{"compound": "gas-phase dissociative ionization e⁻ + AlMe2(nPr) → AlMe(nPr)⁺ + CH3 + 2 e⁻", "method": "B2GP-PLYP-D3(BJ)//ωB97X-D3(BJ)", "remark": "not checked against measurements", "reaction threshold energy from thermochemistry at 0 K [eV]": 9.35}